Simulation summary

| Crystal | Space group | System | Method | Remark | Surface formation energy [J/m2] |
|---|---|---|---|---|---|
| Ag2SbF8 | C2/m | (010) surface, 7.7 Å film | DFT-r2SCAN | - | 0.17 |
| mercury zinc telluride Hg₂ZnTe₃ | P3m1 | (112̄0) surface, film thickness 6.7 Å | DFT (LDA) | doubtful: it includes the strain energy of another functional's geometry | 0.29 |
| (001)-oriented intermetallic Ti₅MnIr₆ surface | P2/m | film thickness 6.6 Å | DFT-PBEsol | not the ground state | 2.27 |
| InAu2SnBi | C2/m | (001) surface, 8.1 Å film | SOGGA | doubtful: this method may have relaxed the cell to another structure than the given one | 0.49 |
| yttrium lutetium scandium oxide Y₂LuScO₆ | P2₁/c | (010) surface, film thickness 5.5 Å | HISS | doubtful: it includes the strain energy of another functional's geometry | 1.51 |
| hafnium copper germanide Hf₂CuGe₂ | C2/m | (100) surface, film thickness 8.9 Å | DFT (LDA) | doubtful: it includes the strain energy of another functional's geometry | 2.12 |
| (100)-oriented intermetallic TaRhNiZn surface | I4̄m2 | film thickness 3.9 Å | DFT-PBEsol | - | 2.38 |
| (0001)-oriented intermetallic Mg₄PdAu₂ surface | R3̄m | film thickness 7.3 Å | DFT (LDA) | doubtful: it includes the strain energy of another functional's geometry | 0.92 |